According to r2SCAN+rVV10, the reaction Si(nBu)(OH)3 → C4H11O3Si* + H* (by O-H scission, opening one of the surface's Si-O bonds; Si(nBu)(OH)3 = butyltrihydroxysilane) on amorphous SiO2 surface bearing 4.1 OH groups per nm² (slab cell with a surface area of 1.45 nm²) (remark: one patch of a glass that a learned potential made; the slab has a lower form) has a dTS(H–O) of the bond formed in the reaction of 1.25 Å, a dTS(O–Si) of the bond formed in the reaction of 1.75 Å, an O–H separation at the saddle point for the bond that breaks of 1.17 Å, an O–Si separation at the saddle point for the bond that breaks of 1.90 Å, a minimum possible magnitude of the transition state's imaginary frequency of 1002 cm⁻¹ and a zero-point energy correction to the transition-state energy relative to the separated reactants of -0.03 eV. At the r2SCAN+rVV10 level, the reaction OH* + triazole → C2H2N3* + H2O (triazole = 1,2,4-triazole) on amorphous HfO2 surface bearing 6.7 OH groups per nm² (slab cell with a surface area of 1.19 nm²) (remark: one patch of a glass that a learned potential made) shows a dTS(H–O) of the bond formed in the reaction of 1.18 Å, a dTS(Hf–N) of the bond formed in the reaction of 2.34 Å, a N–H separation at the saddle point for the bond that breaks of 1.32 Å, a Hf–O separation at the saddle point for the bond that breaks of 2.25 Å, a minimum possible magnitude of the transition state's imaginary frequency of 442 cm⁻¹ and a zero-point energy correction to the transition-state energy relative to the separated reactants of -0.07 eV.